Simulation summary

r²SCAN predicts that AgBr (F-43m) has a relative energy of the rock-salt form of -32 meV per atom.